First-principles data

[PBEsol] Si: the Si(001) surface with 1 N, 1 O and 1 Si added, structure d1609e: net change in energy since the start = 1.35 eV